Calculated properties

Compound & Case & Theory & Result \\
\hline
the reaction Ir(CH3C(O)CHC(CH2)O)(CO)2* → Ir(CO)2* + CH3C(O)CHC(CH2)O* on Si-terminated IrSi(011) (axes b < a < c) & - & rev-vdW-DF2 & r(Ir···O) of the scissile bond in the transition structure 2.89 Å; magnitude of the imaginary vibrational wavenumber at the saddle point, slab kept rigid 36 1/cm; net atomic Bader charges summed over the adsorbate in the transition state -1.60 e; ZPE correction to Ea,fwd -0.01 eV \\
the reaction Ir(acac)(CO)2* + H* → Ir(CO)2* + Hacac* on Ir(211) & Hacac: acetylacetone (enol), acac: acetylacetonate & rev-vdW-DF2 & r(Ir···O) of the scissile bond in the transition structure 3.53 Å; dTS(O-H), forming bond 1.31 Å; magnitude of the imaginary vibrational wavenumber at the saddle point, slab kept rigid 1058 1/cm; net atomic Bader charges summed over the adsorbate in the transition state -0.25 e; ZPE correction to Ea,fwd -0.08 eV \\